Calculated properties

Zn3ScGaO6 (R3m), (11-20) surface; r²SCAN; γ_surf: 1.24 J/m^2
Zn2MgP2 (P-3m1), (20-21) surface plane; r²SCAN; γ_surf: 0.66 J/m^2
Be2MgN2 (I4/mcm), (001) surface plane; r2SCAN+rVV10; γ_surf: 0.71 J/m^2
Ag2ZnBr2Cl2 (Pmn21), (201) surface; r2SCAN+rVV10; γ_surf: 0.26 J/m^2
spinel ZnFe2O4 (Fd-3m), (310) surface; r²SCAN; γ_surf: 1.28 J/m^2
Mg2In7 (P-31m), (2-1-11) surface; r²SCAN; γ_surf: 0.37 J/m^2
Mg2Ge2SbP3 (C2), (30-1) surface plane; r²SCAN; γ_surf: 0.69 J/m^2
palmierite-type Ba3Nb2O8 (R-3m), (10-11) surface; r²SCAN; γ_surf: 0.61 J/m^2
Tb2SeS (R3m), (01-12) surface plane; r²SCAN; γ_surf: 0.94 J/m^2
InZnAsSe (Pmn2_1), (010) surface plane; r²SCAN; γ_surf: 0.38 J/m^2
CuAg2SbTe4 (I-42m), (112) surface plane; r2SCAN+rVV10; γ_surf: 0.36 J/m^2
Al2ZnPt5 (Cmmm), (221) surface plane; r²SCAN; γ_surf: 1.69 J/m^2
Bi2TeO6 (P21/c), (111) surface; r²SCAN; γ_surf: 0.90 J/m^2
ZnGeAsP (I2_12_12_1), (211) surface plane; r²SCAN; γ_surf: 0.85 J/m^2
Pd3Te2 (Cmcm), (131) surface plane; r²SCAN; γ_surf: 0.58 J/m^2
Fe5Ni (Cmmm), (010) surface; r²SCAN; γ_surf: 2.36 J/m^2
Mo3Y2Ge4 (P2_1/c), (100) surface plane; r²SCAN; γ_surf: 1.43 J/m^2
CuHgInTe3 (C2221), (310) surface; r²SCAN; γ_surf: 0.29 J/m^2
HgAg2GeSeS3 (Pmn2_1), (010) surface plane; r²SCAN; γ_surf: 0.21 J/m^2
Ni5Mg2B4 (C2/m), (001) surface plane, no spin; r²SCAN (remark: perhaps lowered by a distortion); γ_surf: 1.35 J/m^2
Mg2NiIn8 (P4/mmm), (113) surface, no spin; r²SCAN; γ_surf: 0.47 J/m^2
L21 GaNi2Sc, (111) surface plane, no spin; r²SCAN; γ_surf: 1.73 J/m^2
Mn2TaB4 (Immm), (110) surface plane; r²SCAN; γ_surf: 2.54 J/m^2
Mg2ZrCu (P4/nmm), (001) surface; r²SCAN; γ_surf: 0.85 J/m^2
CaCu5-type Cu5Y, (10-10) surface plane; r²SCAN; γ_surf: 1.49 J/m^2
Zn2LaPN4 (I-42m), (101) surface plane; r2SCAN+rVV10 (remark: may be polar); γ_surf: 2.47 J/m^2
Sr6Nb7O21 (R-3), (13-41) surface; r²SCAN; γ_surf: 1.34 J/m^2
Ag5Mg2Li5 (C2/m), (100) surface plane; r²SCAN; γ_surf: 0.79 J/m^2
In5Ag2Na (Immm), (103) surface plane; r²SCAN; γ_surf: 0.43 J/m^2
Fe11Mo6C5 (C2/m), (10-1) surface plane; r²SCAN; γ_surf: 2.47 J/m^2
CdAg (Pm-3m), (221) surface plane; r²SCAN; γ_surf: 0.93 J/m^2
B1 PbSe, (100) surface plane; r2SCAN+rVV10; γ_surf: 0.38 J/m^2